Computed values

Crystal, Symmetry, Case, Method, Calculated band gap [eV], measured
Pt2Sn3, P63/mmc, -, PBEsol, 0.00, -
HfZrVTe6, Cm, NSP calculation, vdW-DF-cx, 0.00, -
Rb2NbSeCl5, I4mm, -, r²SCAN, 1.81, -
CS14, R-3m, under 4 GPa, TASK, 2.93, -
Pb4SSe2Te, F222, +3% (110) biaxial strain, HSE06, 0.36, -
FePt3Ni12, P4/mmm, -, PBEsol, 0.00, -
silicon monotelluride, C2, -0.5% uniaxial deformation along [100], HISS, 1.10, "unstrained SiTe (amorphous): optical gap = 1.24 eV (mobility edge to mobility edge transition, pump-probe reflectivity)"
Ti2FePdSb2, I-42d, under 10 GPa, HSE06, 1.23, -
Hf4AuCu2Ga, R-3m, -, SOGGA, 0.00, -
Sc2H2FBr3, P3m1, sheared by +6.75% between the [11-20] and [0001] axes, M06-SX, 4.41, -
Be3Zn2CdSe3Te3, Cm, -, HSE06, 1.84, -
Ta2WS4Te2, P3m1, -, optB88-vdW, 0.00, -